{"compound": "chalcopyrite AgInSe2", "space_group": "I-42d", "method": "DFT (PBE)", "theoretical HOMO-LUMO energy gap ΔE_HL [eV]": 0.027}